Simulation summary

| Formula | Symmetry | System | Method | Remark | Substitution energy [eV] |
|---|---|---|---|---|---|
| BaZn3Ga4 | P4/mmm, no. 123 | substitutional lead on the gallium site (Pb_Ga), 1 of 16 replaced | BEEF-vdW | doubtful: it includes the strain energy of another functional's geometry | 0.41 |
| copper | - | tin on a lattice site (Sn_Cu), 1 of 27 replaced | HSE06 | doubtful: it includes the strain energy of another functional's geometry | 0.15 |
| CaZnAsCl | - | substitutional selenium on the chlorine site (Se_Cl) in a sheet, 1 of 8 replaced | LDA | doubtful: it includes the strain energy of another functional's geometry | 2.71 |
| bismuth oxyselenide | I4/mmm, no. 139 | substitutional sulfur on the selenium site (S_Se), 1 of 5 replaced | SevenNet-l3i5+D3(BJ) (machine-learned potential) | - | -0.04 |